Simulation summary

When P_Al in sapphire (aluminum oxide) (charge -1, spin 1/2, about C3 symmetry, nucleus: Al with 6 O at 1.79 to 2.06 Å, 2.96 Å from the atom with the most spin, mean of 3 alike) is calculated with DD-PBE0 on HSE06 geometries (remark: the isotropic part lacks core polarization), the ²⁷Al Fermi contact coupling A_iso is 2.89 MHz and the b(²⁷Al) = (A∥ − A_iso)/2 is 0.62 MHz.
When the V_Al-V_N associate in wurtzite aluminum nitride [No. 186] (charge +3, spin 3/2, about Cs symmetry, nucleus: Al with 4 N at 1.89 to 1.90 Å, 2.84 Å from the atom with the most spin) is calculated with PBEsol on HSE06 geometries (remark: a state with opposed spins is lower; the ground state is unsure; the isotropic part lacks core polarization), the ²⁷Al Fermi contact coupling A_iso is 3.62 MHz and the b(²⁷Al) = (A∥ − A_iso)/2 is 0.22 MHz.